Calculated properties

formula; symmetry; system; theory; remark; result
Co2Rh3Ru3; R-3m, No. 166; (11-20) surface, 4.0 Å thick layer; GGA-PBEsol; -; magnetic moment 0.4 μB per atom
ordered Fe3Ga0.5Al0.5; P4/mmm, No. 123; nickel-on-iron substitution (next to 4 Al and 8 Fe), 16.7% Ni doping; rVV10; -; "density of states within about 0.4 eV of the Fermi level 0.780 states/eV per atom; spin polarisation near the Fermi level -40.37 %; net spin moment of the cell 11.66 μB; largest spin moment on one atom 2.337 μB"
TiNiSi-type SnPdLa; -; -; PET-OMAD-S (machine-learned potential); -; volume 24 Å³ per atom
Pt6Zn8Al; R-3; -; HISS; -; density of states within about 0.4 eV of the Fermi level 0.312 states/eV per atom
GaRhMg2; P63/mmc, No. 194; neutral rhodium antisite on the magnesium site, 32-atom simulation cell; GGA-PBEsol; -; density of states within about 0.4 eV of the Fermi level 0.464 states/eV per atom
Al4Ni2MoNb; P-4m2, No. 115; neutral molybdenum-site vacancy, 32-atom simulation cell, with respect to the elemental phases; vdW-DF-cx; doubtful: it includes the strain energy of another functional's geometry; formation energy 0.7 eV
m-NbLaO4; -; antimony-on-niobium substitution, 1/4 substitution; GGA-PBEsol; doubtful: the cell's symmetry or starting geometry may have kept it from a lower structure; "lattice constant a 7.584 Å; lattice constant b 11.51 Å; lattice constant c 5.364 Å; mean distance from the doped site to its 4 nearest neighbours 1.899 Å"
ordered Mg0.5Zn0.5Se; P3m1, No. 156; antimony-on-selenium substitution (site 6 of 6), 16.7% Sb doping; SCAN; -; computed gap between filled and empty levels 0.000 eV
Ga6P5As; C2; -; HSE; -; formation energy -0.5 eV per atom
TlAgI2; I4/mcm, No. 140; (100) surface, 4.1 Å thick layer; r²SCAN; -; ionization energy 5.9 eV
Ta4BaO6; P4/mmm, No. 123; -; TM; -; density of states within about 0.4 eV of the Fermi level 0.205 states/eV per atom
Ir2TaZr; P4/mmm, No. 123; (110) surface, 4.2 Å thick layer; r²SCAN; -; work function 4.1 eV